| crystal | space group | case | method | result |
|---|---|---|---|---|
| B4 magnesium selenide(10-10) slab | - | 14.6 Å thick | PBEsol | avg. NN distance r_NN 2.529 Å; film thickness t from the outermost nuclear positions 12.59 Å; shortest interatomic contact 2.448 Å |
| trigonal CNNb4S2(11-20) slab | P-3m1 | 6.6 Å thick | PBE | avg. NN distance r_NN 2.224 Å; film thickness t from the outermost nuclear positions 5.473 Å; shortest interatomic contact 2.053 Å |
| Heusler Co2FeSi(110) slab | - | 4.0 Å thick | PBE | avg. NN distance r_NN 2.375 Å; film thickness t from the outermost nuclear positions 2.185 Å; shortest interatomic contact 2.372 Å |
| monoclinic zirconium(IV) oxide(001) slab | - | 5.3 Å thick | PBE | avg. NN distance r_NN 1.995 Å; film thickness t from the outermost nuclear positions 4.509 Å; shortest interatomic contact 1.980 Å |
| trigonal CoNiPt(11-20) slab | P3m1 | 5.3 Å thick | PBE | avg. NN distance r_NN 2.416 Å; film thickness t from the outermost nuclear positions 4.075 Å; shortest interatomic contact 2.338 Å |
| orthorhombic AlGaInSb3(010) slab | Imm2 | 8.9 Å thick | PBEsol | avg. NN distance r_NN 2.685 Å; film thickness t from the outermost nuclear positions 7.330 Å; shortest interatomic contact 2.639 Å |
| γ-gallium monoselenide | - | two-dimensional structure, 2 layers thick | PBE+D3(BJ) | avg. NN distance r_NN 2.468 Å; vertical distance between the top and bottom atoms 12.79 Å; mean interlayer distance 7.962 Å |
| MnP-type palladium monosilicide(010) slab | - | 5.2 Å thick | PBEsol | avg. NN distance r_NN 2.386 Å; film thickness t from the outermost nuclear positions 3.162 Å; shortest interatomic contact 2.380 Å |